monoclinic Ge₃Si₃N₈ (space group Pm), neutral V_Ge (site 1 of 3), periodic cell with 28 atoms; PBEsol; average nearest-neighbor outward relaxation at the defect site -0.050 Å; greatest distance moved by any host atom 0.168 Å